Computed values

Crystal & Symmetry & System & Functional & Remark & Result \\
\hline
PtSeTe & P$\bar{3}$m1 & neutral point defect Te$_{Pt}$ (next to 3 Se and 3 Te), 36-site supercell & r²SCAN+D3(BJ) & - & average outward breathing displacement of the defect's nearest neighbours 0.245 Å; maximum host-atom displacement 0.303 Å \\
ordered In$_{0.6}$Ga$_{0.4}$P & Cm & point defect Al$_{In}$ (site 1 of 3), 1 out of 9 & PBEsol+D3(BJ) & doubtful: it includes the strain energy of another functional's geometry & ΔE$_{sub}$ -0.78 eV \\
Ti$_3$Ir$_2$In$_3$(10$\bar{1}$0) & P$\bar{6}$2m & 12.6 Å thick & DFT (PBEsol) & - & calculated band gap E$_g$ 0.00 eV \\
Hf$_6$PtIn$_2$ & P$\bar{6}$2m & neutral point defect Pt$_{In}$, 27-site supercell & r2SCAN meta-GGA & - & average outward breathing displacement of the defect's nearest neighbours -0.082 Å; maximum host-atom displacement 0.287 Å \\
RbHg$_2$F$_5$ & Immm & neutral point defect v$_{Rb}$, 32-site supercell & DFT (PBEsol) & - & calculated widest DOS gap near the Fermi level E$_F$ 1.407 eV; calculated energy separation between the highest filled and lowest empty states 0.000 eV \\
HfPtSi & Pnma & point defect Ga$_{Si}$, 1 out of 8 & TM & doubtful: the cell isn't fully relaxed & calculated energy separation between the highest filled and lowest empty states 0.000 eV \\
In$_4$Se$_3$S$_2$ & C2/m & - & r²SCAN+SOC & - & electronic DOS in a window of about ±0.4 eV centered on the Fermi energy 0.233 states/eV per atom \\
Ga3AlP3Sb & Amm2 & Sn substituting for Al, 1 in 4 & MS0 & - & calculated widest DOS gap near the Fermi level E$_F$ 0.451 eV; calculated energy separation between the highest filled and lowest empty states 0.000 eV \\
Zn2Cd2S3Se & Pmm2 & - & DFT (PBEsol) & - & bulk elastic modulus 66 GPa \\
BaMg$_3$Ga$_2$ & P$\bar{1}$ & neutral point defect v$_{Mg}$ (next to 4 Ga and 5 Mg), 36-atom cell, chemical potentials of the pure elements & DFT (PBEsol) & - & energy of formation 1.41 eV \\
Pd$_5$Au$_2$Ag & Pbam & neutral point defect Ag$_{Au}$, 32-atom cell, chemical potentials of the pure elements & DFT (PBEsol) & - & energy of formation 0.13 eV \\
RaAlO6I & P312 & neutral I interstitial, 27-atom cell & PBEsol+SOC & - & highest atom-resolved orbital moment m$_L$ in absolute value 0.017 μ_B \\
Ni$_3$AuC & Pm$\bar{3}$m & point defect Cu$_{Au}$, 1 out of 8 & DFT (PBEsol) & - & ΔE$_{sub}$ -0.12 eV \\
InGa$_5$P$_2$As$_4$ & Pmm2 & neutral point defect Ga$_{P}$ (site 2 of 2), 24-atom cell, chemical potentials of the pure elements & MACE-MPA-0 (machine-learned potential) & - & energy of formation 1.39 eV \\
CoAg$_2$Al$_2$ & R3m & - & DFT-LDA & - & electronic DOS in a window of about ±0.4 eV centered on the Fermi energy 0.677 states/eV per atom; spin polarization near the Fermi level -36.12 %; maximum atom-resolved spin moment 1.028 μ_B \\
CdHg3ZnSe5 & Imm2 & (100) surface, 8.5 Å film & DFT (PBEsol) & - & surface energy per unit area 0.25 J/m² \\
Ba$_4$PBr$_5$ & Immm & - & MACE-MPA-0+D3(BJ) (machine-learned potential) & - & elastic-constant Debye temperature T$_D$ 162.8 K \\
ordered BaSe$_{1.5}$S$_{0.5}$ & P1 & neutral point defect v$_{Ba}$ (site 2 of 2), 36-atom cell, chemical potentials of the pure elements & r²SCAN+SOC & doubtful: it includes the strain energy of another functional's geometry & energy of formation 6.86 eV \\
Zr$_2$PtSi$_2$ & Immm & neutral point defect Pt$_{Si}$, 35-atom cell, chemical potentials of the pure elements & HSE06 hybrid DFT & doubtful: it includes the strain energy of another functional's geometry & energy of formation 0.44 eV \\
Sn4Ge11Si & P3m1 & neutral Sn vacancy (site 2 of 4), 48-atom cell, from the pure elements & r2SCAN meta-GGA & - & energy of formation -0.21 eV \\
LaAu$_3$Al$_3$ & - & (100) film, with a thickness of about 9 Å, orientation given in the ordered crystal's own axes & DFT (PBEsol) & - & unit-cell parameter a 7.041 Å; b-axis length 8.611 Å; average nearest-neighbor distance 2.638 Å; vertical distance between the top and bottom atoms 6.838 Å \\
CsCdBiBr6 & P312 & - & PET-OMAD-S (machine-learned potential) & - & volume per atom 40.5 A^3/atom \\
ScSb$_5$Se$_6$Te$_3$ & - & sheet & AM05 & doubtful & VBM depth below vacuum 4.73 eV \\
Cs$_2$RbScF$_6$ & - & (110) film, with a thickness of about 13 Å, orientation given in the ordered crystal's own axes & r2SCAN meta-GGA & - & conduction band minimum below the vacuum level 0.99 eV \\